Computed values

compound	symmetry	system	method	remark	result	measured
chalcopyrite ZnGeP2	-	-	PBEsol+D3(BJ)	-	hole mass (harmonic mean over directions) 0.170 m_e	hole mass 0.5 m_e (260 to 430 K, transport)
CoPdNiSi6	Imm2	-	GGA-PBEsol	-	computed band gap 0.00 eV	-
Y	-	(0001) film, about 11 Å thick, with Zr for the outermost Y	GGA-PBE	-	work function 3.30 eV	-
wurtzite BN (11-20)	-	film 12.8 angstroms in thickness	DFT-LDA	-	ionization energy 7.03 eV	-
MoO3-II	P21/m, no. 11	ultrathin sheet, thickness of 2 layers	rVV10	-	hole mass (harmonic mean over directions) 1.214 m_e	-
TaSeSI2	-	ultrathin sheet	GGA-PBEsol	-	electron affinity 3.63 eV	-
MnTe	P63/mmc	(11-20) surface, 4.1 Å film	GGA-PBEsol	not the ground state	density of states within about 0.4 eV of the Fermi level 0.893 states/eV per atom; spin polarisation near the Fermi level 15.80 %; largest spin moment on one atom 3.855 μB	-
AgCuAl2	P2/m	Ge substituting for Al (next to 2 Ag, 6 Al and 4 Cu), under +2.4% of biaxial strain in the (001) plane (on the ordered crystal's own axes), 6.25% Ge	GGA-PBEsol	-	density of states within about 0.4 eV of the Fermi level 0.336 states/eV per atom	-
BAs	-	(110) film, about 14 Å thick	GGA-PBE	-	ionization energy 5.08 eV	-
rock-salt RbCl	Fm-3m	neutral Rb interstitial, 32-atom cell, Rb-rich	GGA-PBEsol	doubtful	formation energy 2.41 eV	-
PdCd3 (111)	Pm-3m, no. 221	film 7.2 angstroms in thickness	GGA-PBEsol	doubtful	density of states within about 0.2 eV of the Fermi level 0.438 states/eV per atom	-
MoSeTe	Pm	sheet, 1 layer	PBE+D3(BJ)	-	cleavage energy 0.65 J/m²	-